Computed values

## GaAlPSb (space group P-4m2, tetragonal), S dopant on a P site (next to 4 Al), 1 in 8
HSE06 results
computed width of the largest electronic gap close to EF: 0.773 eV
computed energy gap between occupied and unoccupied states: 0.000 eV

## gamma-Si3N4 (space group Fd-3m, cubic)
DD-RSH-CAM results
computed width of the largest electronic gap close to EF: 5.544 eV
computed energy gap between occupied and unoccupied states: 5.544 eV
experiment: band gap 4.8 eV (c (cubic))

## CaInAlS4 (space group Cmcm, orthorhombic), neutral In-on-Al antisite defect, 28-atom cell
HSE06 results
computed width of the largest electronic gap close to EF: 2.554 eV
computed energy gap between occupied and unoccupied states: 2.554 eV

## Zn3Ga2Se6 (space group R3, rhombohedral), Li dopant on a Zn site, 1 in 9
HSE06 results
computed width of the largest electronic gap close to EF: 2.106 eV
computed energy gap between occupied and unoccupied states: 0.000 eV

## Cs2MgCrH6 (space group P-3m1, trigonal), neutral interstitial Cs, 30-atom cell
r2SCAN results
computed width of the largest electronic gap close to EF: 0.708 eV
computed energy gap between occupied and unoccupied states: 0.000 eV

## Ga3P2As (space group Pmn21, orthorhombic), neutral Ga vacancy (next to 3 As and 1 P), 24-atom cell
PBEsol results
computed width of the largest electronic gap close to EF: 0.648 eV
computed energy gap between occupied and unoccupied states: 0.000 eV

## AgBiSBr2 (space group Cmcm, orthorhombic), P dopant on a S site, 1 in 6
r2SCAN results
computed width of the largest electronic gap close to EF: 0.598 eV
computed energy gap between occupied and unoccupied states: 0.000 eV

## MgSnGe2O6 (space group R3, rhombohedral), Ga dopant on a Ge site (site 2 of 2), 1 in 8
WC results
computed width of the largest electronic gap close to EF: 2.343 eV
computed energy gap between occupied and unoccupied states: 0.000 eV